DFT results

Within r²SCAN+D4, SbAsN2O2 (P1) (remark: doubtful: it includes the strain energy of another functional's geometry) is found to have an energy of mixing from SbNO and AsNO in the Cc structure of -9.825 meV/atom.